Computed values

TaVMnOs in I4/mmm | RPA@r2SCAN | energy of mixing from Ta2MnOs and V2MnOs in the P4/mmm structure: 21.99 meV/atom